HSE06 (relaxed in HSE06) + transition-state theory with r2SCAN prefactors predicts that V_O defect in amorphous In-Zn oxide, In/Zn = 2/1 (168-atom sample no. 7) (remark: a learned potential made the glass; not checked against measurements; corrected for the glass's own relaxation) has a common logarithm of the defect's diffusion coefficient in cm² s⁻¹, charge state +2, 100 °C of -18.2, a common logarithm of the defect's diffusion coefficient in cm² s⁻¹, charge state +2, 200 °C of -14.7, a common logarithm of the defect's diffusion coefficient in cm² s⁻¹, charge state +2, 300 °C of -12.4 and a common logarithm of the defect's diffusion coefficient in cm² s⁻¹, charge state +2, 400 °C of -10.8. detailed balance with unit sticking on rev-vdW-DF2 predicts that TiI4 adsorbed on Si-terminated C54-TiSi2(111) (remark: this method missed its lab check on binding energies; some starts fell apart, so it may be short-lived) has a log10 k$_{des}$ (s⁻¹) at 200 °C of 2.2, a log10 k$_{des}$ (s⁻¹) at 300 °C of 4.8 and a log10 k$_{des}$ (s⁻¹) at 400 °C of 6.5.